Sc3SbSe2Te4 [R3m] by HSE06+D3(BJ) → heat of formation -1.25 eV/atom
YCo2SiSb [I4mm] by mBEEF → heat of formation -0.64 eV/atom
Cu3ScAl2O6 [C2/m] by DFT (PBEsol) → heat of formation -2.22 eV/atom
NaBiSn2O6 [R3] by r2SCAN+D3(BJ)-ATM → heat of formation -1.75 eV/atom
PtNi3 [R-3m] by HSE06 hybrid DFT → heat of formation -0.20 eV/atom
TaVSi2 [P2/m] by LAK (remark: doubtful: it includes the strain energy of another functional's geometry) → heat of formation -0.19 eV/atom
FeMn3B2 [Fmm2] by r2SCAN-L (remark: doubtful: it includes the strain energy of another functional's geometry) → heat of formation -0.26 eV/atom
BaGd2O3 [C2/m] by r2SCAN meta-GGA → heat of formation -2.93 eV/atom
BaCa3Si8 [R32] by MACE-MPA-0 (machine-learned potential) → heat of formation -0.33 eV/atom
Cu2ZnSiSe4 [I-42m] by PET-OMAD-S (machine-learned potential) → heat of formation -0.39 eV/atom
As4Se3Te3 [Cm] by r2SCAN+D3(BJ) → heat of formation -0.06 eV/atom
Rb2TeF4Br2 [I4/mmm] by DFT (PBEsol) → heat of formation -2.06 eV/atom
AgGaGeS4 [I-4] by DFT-LDA → heat of formation -0.55 eV/atom
CaZnGeS4 [I-4] by r2SCAN meta-GGA → heat of formation -1.14 eV/atom
HfNb2Ru3N6 [P312] by MACE-MPA-0 (machine-learned potential) → heat of formation -0.43 eV/atom
CsKAuAs [Ama2] by SCAN+rVV10 → heat of formation -0.63 eV/atom